Simulation summary

Q: What does DFT-HSE06 give for Zr substituting for Sc (4-fold site) in Sc5AgSe8 (I-4m2) (1 in 10)?
A: The calculated widest gap near the Fermi level is 1.864 eV and the calculated gap between filled and empty levels is 0.000 eV.

Task: estimate the DD-RSH-CAM result for a neutral Te vacancy (VTe) (site 1 of 2) in Zn₄SeTe₃ (Pmm2, #25) (simulation box of 32 atoms).
Answer: calculated widest gap near the Fermi level 2.302 eV and calculated gap between filled and empty levels 2.302 eV